Calculated properties

* FeNi8 (space group C2/m): r²SCAN D_calc 9.10 g/cm3, formation energy with respect to competing phases 13 meV atom⁻¹, cohesive energy per atom 4.70 eV/atom, DOS(EF) 0.85 per eV per atom
* aluminum bismuth antimonide (Al2BiSb) (space group I-42d, No. 122): r2SCAN+rVV10 D_calc 5.24 g/cm3, formation energy with respect to competing phases 14 meV atom⁻¹, cohesive energy per atom 3.31 eV/atom
* lithium lanthanum selenide (LiLa2Se3) (space group P-3m1, No. 164): r2SCAN+rVV10 D_calc 5.47 g/cm3, formation energy with respect to competing phases 40 meV atom⁻¹, cohesive energy per atom 5.09 eV/atom, DOS(EF) 0.29 per eV per atom
* Pb6InTe8 (space group R-3): r2SCAN+rVV10 D_calc 7.36 g/cm3, formation energy with respect to competing phases 172 meV atom⁻¹, cohesive energy per atom 3.04 eV/atom, DOS(EF) 0.49 per eV per atom
* lanthanum tin oxide (LaSnO) (space group P4/nmm, No. 129), nonmagnetic calculation: r²SCAN D_calc 6.46 g/cm3, cohesive energy per atom 5.70 eV/atom, DOS(EF) 0.212 per eV per atom
* PrHgTl intermetallic (space group P-62m, No. 189): r²SCAN D_calc 10.95 g/cm3, formation energy with respect to competing phases 60 meV atom⁻¹, DOS(EF) 0.66 per eV per atom
* In2GeSe (space group I-42d, No. 122): r2SCAN+rVV10 D_calc 5.42 g/cm3, formation energy with respect to competing phases 13 meV atom⁻¹, cohesive energy per atom 3.32 eV/atom
* Gd(CN2)F (space group Cmcm, No. 63): r²SCAN D_calc 5.95 g/cm3, formation energy with respect to competing phases 10 meV atom⁻¹, cohesive energy per atom 6.24 eV/atom